Computed values

crystal	symmetry	case	method	result
ordered In₀.₅Al₀.₅S	C2/c	with the lattice vectors of InAlSe₂	DFT-PBEsol	mean nearest-neighbour distance 2.461 Å; mean distance between the sulfur site and the 2 closest atoms 2.295 Å
ordered Mg₀.₅Zn₀.₅Se	P3m1	+4.5% axial strain along [0001] at fixed cross-section	DFT (r2SCAN)	mean nearest-neighbour distance 2.532 Å; minimum first-shell distance around Mg 2.562 Å; maximum distance from Mg to its first-shell neighbors 2.660 Å
Co₃Ni₃Al₅Ge	Cmm2	with the lattice vectors of Co₃Ru₃Al₅Ge	DFT (r2SCAN)	mean nearest-neighbour distance 2.494 Å; mean distance between the nickel site and the 14 closest atoms 2.701 Å
Fe₂In₃	P3̄m1	(0001) plane strained biaxially by +2%, remaining dimensions unchanged	DFT-PBEsol	mean nearest-neighbour distance 2.584 Å; minimum first-shell distance around In 2.563 Å; maximum distance from In to its first-shell neighbors 3.303 Å
CoNi₇	Fm3̄m	(001) plane strained biaxially by -1.5%, remaining dimensions unchanged	DFT-PBEsol	mean nearest-neighbour distance 2.411 Å; minimum first-shell distance around Co 2.411 Å; maximum distance from Co to its first-shell neighbors 2.429 Å
NaInO₂	R3̄m	-2.4% axial strain along [11̄00] at fixed cross-section	hybrid DFT (HSE06)	mean nearest-neighbour distance 2.230 Å; minimum first-shell distance around O 2.173 Å; maximum distance from O to its first-shell neighbors 2.431 Å
RbLiHfF6	P312	on the lattice of RbLiTiF6	DFT-PBEsol	mean nearest-neighbour distance 2.070 Å; mean distance between the hafnium site and the 6 closest atoms 1.987 Å
ordered VSi₀.₅Ge₀.₅	Pmmm	with the lattice vectors of Ti₂SiGe	DFT (r2SCAN)	mean nearest-neighbour distance 2.622 Å; mean distance between the vanadium site and the 12 closest atoms 2.804 Å
Y₂Li₂In	P4/mbm	with the lattice vectors of Y₂Cu₂In	DFT-PBEsol	mean nearest-neighbour distance 2.747 Å; mean first-shell distance at the Li site 2.637 Å
NiRh₃Co₄	P4mm	-2.25% axial strain along [110] at fixed cross-section	DFT-PBEsol	mean nearest-neighbour distance 2.466 Å; minimum first-shell distance around Ni 2.535 Å; maximum distance from Ni to its first-shell neighbors 2.566 Å
CdSc2SnO6	R3	+1% uniaxial strain along [0001], other dimensions held	DFT (r2SCAN)	mean nearest-neighbour distance 2.079 Å; minimum first-shell distance around Sc 2.061 Å; maximum distance from Sc to its first-shell neighbors 2.220 Å
ZrTi3Ge2	Fmm2	+2.4% uniaxial strain along [100], other dimensions held	DFT (r2SCAN)	mean nearest-neighbour distance 2.692 Å; minimum first-shell distance around Ge 2.645 Å; maximum distance from Ge to its first-shell neighbors 2.775 Å
Ba2CoZnO2S2	P3m1	on the lattice of Sr2CoZnO2S2	hybrid DFT (HSE06)	mean nearest-neighbour distance 2.129 Å
CuSc₂AlO₅	P3m1	with the lattice vectors of CuGa₂AlO₅	r²SCAN+rVV10	mean nearest-neighbour distance 1.955 Å; mean distance between the scandium site and the 3 closest atoms 1.926 Å
Pb₅HgS₆	C2/m	(001) plane strained biaxially by +1.6%, remaining dimensions unchanged	hybrid DFT (HSE06)	mean nearest-neighbour distance 2.827 Å; minimum first-shell distance around Pb 2.833 Å; maximum distance from Pb to its first-shell neighbors 3.244 Å
Ga₇PAs₄Sb₂	R3m	with the lattice vectors of In₇PAs₄Sb₂	DFT (r2SCAN)	mean nearest-neighbour distance 2.636 Å; mean distance between the gallium site and the 4 closest atoms 2.691 Å